Calculated properties

We ran r²SCAN on Ca2Au2Cu3 intermetallic in C2/m (-2.4% strain applied along the [001] axis) and found that its lattice constant a is 10.04 Å, its lattice constant b is 4.451 Å, its lattice constant c is 6.262 Å, its density is 8.429 g/cm³, its mean distance to the nearest neighbour is 2.657 Å and its shortest distance from Cu to its first shell of neighbours is 2.466 Å.